Formula; Case; Theory; Remark; Result
a-InGaZnO4 with a surface OH coverage of 6.9 per nm²; reaction O-H* + HfCl4 → O-HfCl3* + HCl, A = 1.16 nm² per cell; r2SCAN+rVV10; "this method missed its lab check on barriers; one patch of a glass that a learned potential made; the slab has a lower form"; apparent barrier (transition state vs. separated reactants) -1.82 eV
wurtzite AlN alloyed with Er at 4.17% of the cation sites; zero stress, one Al46Er2N48 special quasirandom structure (SQS), single-domain; r2SCAN; not checked against measurements; "e33 1.53 C/m2; e31 -0.60 C/m2; e15 -0.32 C/m2; e31,f -1.07 C/m2"
hydroxylated monoclinic HfO2(001), with 7.6 bridging OH per nm²; reaction O-H* + ZrCl4 → O-ZrCl3* + HCl (first ligand exchange), 1.06 nm² cell; transition-state theory on rev-vdW-DF2//r2SCAN+rVV10; "r2SCAN+rVV10 missed its lab check on barriers; a higher saddle may lie on the way; a lower path may exist; the products lie above the transition state"; "log10(k/s⁻¹) from the adsorbed state at 100 °C -0.7; log10(k/s⁻¹) from the adsorbed state at 200 °C 2.2; log10(k/s⁻¹) from the adsorbed state at 300 °C 4.1; log10(k/s⁻¹) from the adsorbed state at 400 °C 5.5"
clean Co(0001); "Cl atom (bonded to 3 Co of the surface; one of 2 alike) of reacted SiCl4 (split into Cl2Si (on Co) and 2 × Cl (on Co)), surface coverage 1.19 nm⁻²"; PBEsol ΔSCF on r2SCAN+rVV10 geometries; "its lab check passed, but had no case like this; other products may be lower"; Cl 2p3/2 BE (vs. EF, one-point calibration to experiment) 198.70 eV